First-principles data

crystal; system; method; remark; Hf 4f BE shift vs. the same atom without the defect [eV]
HfO₂ on SiO₂ (both amorphous); "Hf atom (bonded to 6 O at 2.01 to 2.81 Å; 2.0 Å from the defect's centre; 4.8 Å into the amorphous HfO2 from the other interface) at an O vacancy (charge 0; 5.5 Å into the amorphous HfO2 from the interface) in a stack"; r2SCAN ΔSCF on HSE06 geometries; "atoms' shifts narrowly missed their lab check; one small model of the interface; the frozen core made Hf's shifts 21% too large in test molecules"; -0.77